Calculations on BaPbTi2O6 (Amm2) with PBE yield a density ρ of 6.707 g/cc, a mean NN distance of 2.025 Å, a lattice constant a of 7.893 Å, a b lattice parameter of 5.745 Å, a lattice constant c of 5.856 Å and a mean Ti-site bond distance (CN = 6) of 2.037 Å. With PBE, we obtain for LiFeHf₂O₆ (R3, no. 146) a density ρ of 7.329 g/cc, a mean NN distance of 2.028 Å, a lattice constant a of 5.358 Å, a lattice constant c of 14.10 Å and a mean Li-site bond distance (CN = 3) of 2.121 Å. With LDA, we obtain for MnNi₃ (Pm-3m, no. 221) a density ρ of 9.293 g/cc, a mean NN distance of 2.444 Å, a lattice constant a of 3.456 Å and a mean Ni-site bond distance (CN = 12) of 2.444 Å. When it is measured, a = 3.58 Å (cP4). Calculations on Al3B5As8 (Cm) with LDA yield a density ρ of 4.499 g/cc, a mean NN distance of 2.047 Å, a lattice constant a of 12.67 Å, a b lattice parameter of 3.519 Å, a lattice constant c of 12.16 Å and a conventional-cell β of 91.16 deg. Calculations on Ni₄SiGe (P-6m2, no. 187) with PBEsol yield a density ρ of 8.417 g/cc, a mean NN distance of 2.323 Å, a lattice constant a of 3.923 Å, a lattice constant c of 4.965 Å and a mean first-shell distance at the Ni site of 2.515 Å. Calculations on Hf₃SiO₈ (P-43m, no. 215) with PBE yield a density ρ of 9.080 g/cc, a mean NN distance of 1.908 Å, a lattice constant a of 5.020 Å and a mean Si-site bond distance (CN = 4) of 1.689 Å. Calculations on Ba₂ZrTiO₆ (Pmm2, no. 25) with PBEsol yield a density ρ of 6.162 g/cc, a mean NN distance of 2.134 Å, a lattice constant a of 4.093 Å, a b lattice parameter of 8.091 Å, a lattice constant c of 4.148 Å and a mean Ba-site bond distance (CN = 8) of 2.858 Å. Calculations on GeBiSbSe₄ (I-4m2, no. 119) with PBEsol yield a density ρ of 6.568 g/cc, a mean NN distance of 2.807 Å, a lattice constant a of 5.708 Å, a lattice constant c of 11.16 Å and a mean first-shell distance at the Se site of 2.847 Å. Calculations on Hg (R-3m, no. 166) with PBE yield a density ρ of 11.28 g/cc. In the lab, Hg (solid, R-3m) shows a density of 14.26 g/cm³ (solid). Calculations on MgV₂O₆ (C2/m, no. 12) (under 4 GPa) with PBEsol yield a density ρ of 3.898 g/cc, a mean NN distance of 1.746 Å, a shortest V–X distance (X in the first shell) of 1.675 Å, a maximum distance from V to its first-shell neighbors of 2.112 Å and a ΔV/V_0 of -20.07 %. Calculations on FePt (P-6m2, no. 187) with PBEsol yield a density ρ of 15.45 g/cc, a mean NN distance of 2.655 Å, a lattice constant a of 2.689 Å, a lattice constant c of 4.306 Å and a mean Fe-site bond distance (CN = 12) of 2.672 Å. As measured, FePt (P4/mmm) has a density of 15.5 g/cm³ (equiatomic permanent-magnet alloy). With PBEsol, we obtain for KLaTi₂Se₆ (P4/mmm, no. 123) a density ρ of 5.127 g/cc, a mean NN distance of 2.659 Å, a lattice constant a of 4.968 Å, a lattice constant c of 9.811 Å and a mean Ti-site bond distance (CN = 6) of 2.485 Å.